When ThPd2H2 in P6/mmm is calculated with MACE-MPA-0 (machine-learned potential), the formation energy per atom is -0.55 eV atom⁻¹.
We ran PBEsol on MoHfO<sub>5</sub> in Pmn2<sub>1</sub> and found that its formation energy per atom is -2.58 eV atom⁻¹.